Compound	Symmetry	Theory	Remark	Result
PtZnGe4N4	P42/mcm	r2SCAN+rVV10	doubtful: it relaxed to a cell whose proportions differ from the given one's by over 8%	harmonic mean of the directional hole effective masses 1.594 m0
Al2InAsPSb	C2	optB88-vdW	doubtful	harmonic mean of the directional hole effective masses 0.161 m0
AgAuRb2Se2	C2/m	r²SCAN	-	harmonic mean of the directional hole effective masses 0.469 m0
HfAg2Cl6	R-3	r2SCAN+SOC	doubtful	harmonic mean of the directional hole effective masses 4.697 m0
SnIrTa	F-43m	LDA	-	harmonic mean of the directional hole effective masses 0.678 m0; shear modulus (VRH average) 81.42 GPa; Young's modulus E in the Hill approximation 216.1 GPa; single-crystal elastic constant C11 304.4 GPa; single-crystal elastic constant C12 160.1 GPa
PtSr2H4	I4/mmm	r2SCAN+D3(BJ)	-	harmonic mean of the directional hole effective masses 0.513 m0
Ca2TeI2	R-3m	LDA	-	harmonic mean of the directional hole effective masses 0.537 m0
lithium zinc phosphide (LiZnP)	P63mc	LAK	-	harmonic mean of the directional hole effective masses 0.296 m0
HgSnS2	C2	optB88-vdW	-	harmonic mean of the directional hole effective masses 0.549 m0
Rb2AuH	R-3m	r²SCAN	-	harmonic mean of the directional hole effective masses 0.807 m0
Li3OI	Pm-3m	PBEsol	-	harmonic mean of the directional hole effective masses 0.892 m0; shear modulus (VRH average) 34.62 GPa; Young's modulus E in the Hill approximation 83.83 GPa; single-crystal elastic constant C11 79.15 GPa; single-crystal elastic constant C12 32.89 GPa
AlCrCl6	R-3	PBEsol+U+SOC	doubtful	harmonic mean of the directional hole effective masses 0.865 m0
Mg2CsKAs2	P4mm	PBEsol	-	harmonic mean of the directional hole effective masses 0.585 m0; shear modulus (VRH average) 14.98 GPa; Young's modulus E in the Hill approximation 36.57 GPa; single-crystal elastic constant C11 62.66 GPa; single-crystal elastic constant C12 7.16 GPa
BiCdInBr4Cl2	C2	EV93	-	harmonic mean of the directional hole effective masses 0.846 m0
HgPbSSe	P3m1	TM	-	harmonic mean of the directional hole effective masses 0.632 m0
Al4InAs4Sb	R3m	PBEsol	-	harmonic mean of the directional hole effective masses 0.212 m0